DFT results

1. W3NbS4Te4 (space group Pm): r2SCAN+D3(BJ) mean distance from the Nb site to its 2 nearest neighbours 2.411 Å